{"compound": "monoclinic Sn2MgCl6", "space_group": "C2/m", "method": "rev-vdW-DF2", "lowest zone-center optical phonon frequency (negative if imaginary) [cm-1]": 42.81}
{"compound": "rhombohedral ordered Al0.5Ga0.5", "space_group": "R-3m", "method": "r2SCAN", "lowest zone-center optical phonon frequency (negative if imaginary) [cm-1]": 101.6}
{"compound": "Ga5Sb3S", "space_group": "P63/mcm", "method": "PET-OMAD-S (machine-learned potential)", "lowest zone-center optical phonon frequency (negative if imaginary) [cm-1]": -64.34}
{"compound": "hexagonal IrCoSi", "space_group": "P63/mmc", "method": "SevenNet-l3i5 (machine-learned potential)", "lowest zone-center optical phonon frequency (negative if imaginary) [cm-1]": -86.66}
{"compound": "rhombohedral Al3Ga4NAs6", "space_group": "R3m", "method": "MACE-MPA-0 (machine-learned potential)", "lowest zone-center optical phonon frequency (negative if imaginary) [cm-1]": 32.27}
{"compound": "ZrTiSnS6", "space_group": "R3", "method": "PET-MAD-S 1.6+D3(BJ) (machine-learned potential)", "lowest zone-center optical phonon frequency (negative if imaginary) [cm-1]": 56.76}
{"compound": "monoclinic C2H6O6", "space_group": "P21/c", "system": "pressurized to 3 GPa", "method": "r2SCAN+D3(BJ)", "lowest zone-center optical phonon frequency (negative if imaginary) [cm-1]": 67.36}
{"compound": "trigonal Po (polonium)", "space_group": "P3221", "method": "r2SCAN", "lowest zone-center optical phonon frequency (negative if imaginary) [cm-1]": 56.00}